Calculated properties

Rb2CrCl5 (P4/mmm) | HSE06 hybrid DFT | magnitude of the largest Cr magnetic moment within atomic spheres: 2.75 Bohr magnetons
LaCuO$_3$ (R$\bar{3}$c) | HSE06 hybrid DFT | magnitude of the largest Cu magnetic moment within atomic spheres: 0.98 Bohr magnetons
IrV2S6 (P-1) | HSE06 hybrid DFT | magnitude of the largest V magnetic moment within atomic spheres: 0.90 Bohr magnetons
BaCo$_2$AsP (I4mm) | HSE06 hybrid DFT | magnitude of the largest Co magnetic moment within atomic spheres: 1.07 Bohr magnetons
Ni3O4 (C2/m) | HSE06 hybrid DFT | magnitude of the largest Ni magnetic moment within atomic spheres: 1.69 Bohr magnetons
ordered Mg$_{0.5}$Zn$_{0.5}$Fe$_2$O$_4$ (R3m) | HSE06 hybrid DFT | magnitude of the largest Fe magnetic moment within atomic spheres: 4.01 Bohr magnetons | magnitude of the largest O magnetic moment within atomic spheres: 0.33 Bohr magnetons
BaZn$_2$F$_7$ (P2$_1$/c) | HSE06 hybrid DFT | magnitude of the largest Zn magnetic moment within atomic spheres: 0.24 Bohr magnetons | magnitude of the largest F magnetic moment within atomic spheres: 0.18 Bohr magnetons
LiVF$_4$ (P2$_1$/c) | HSE06 hybrid DFT | magnitude of the largest V magnetic moment within atomic spheres: 1.52 Bohr magnetons
K$_2$NaHgF$_6$ (P2$_1$/c) | HSE06 hybrid DFT | magnitude of the largest Hg magnetic moment within atomic spheres: 0.36 Bohr magnetons | magnitude of the largest F magnetic moment within atomic spheres: 0.17 Bohr magnetons
ordered Sc$_2$Te$_{0.5}$Se$_{0.5}$ (P2$_1$/m) | HSE06 hybrid DFT | magnitude of the largest Sc magnetic moment within atomic spheres: 0.37 Bohr magnetons
CsFe$_2$PuCl$_8$ (C2) | HSE06 hybrid DFT | magnitude of the largest Pu magnetic moment within atomic spheres: 4.70 Bohr magnetons | magnitude of the largest Fe magnetic moment within atomic spheres: 3.46 Bohr magnetons
La2CuTiSe5 (Cmc21) | HSE06 hybrid DFT | magnitude of the largest Ti magnetic moment within atomic spheres: 0.81 Bohr magnetons
TlYFeCl$_6$ (C2) | HSE06 hybrid DFT | magnitude of the largest Fe magnetic moment within atomic spheres: 3.63 Bohr magnetons
CuPdBr$_6$ (C2/m) | HSE06 hybrid DFT | magnitude of the largest Cu magnetic moment within atomic spheres: 0.56 Bohr magnetons
NiSeO4 (Pmn21) | HSE06 hybrid DFT | magnitude of the largest Ni magnetic moment within atomic spheres: 1.74 Bohr magnetons
Ba$_2$CaCu$_2$HgO$_6$ (Hg1212) | HSE06 hybrid DFT | magnitude of the largest Cu magnetic moment within atomic spheres: 0.65 Bohr magnetons